Cu2SiS3 [Cmc21], (110) surface, 16.3 Å film / r²SCAN / surface energy: 0.45 J/m2
La-Pd-Al compound LaPd2Al2 [P4/nmm], substitutional Ag on the Pd site (AgPd) (4-fold site), substitution level 1/16 / mBEEF / density of states within about 0.4 eV of the Fermi level: 0.692 states/eV per atom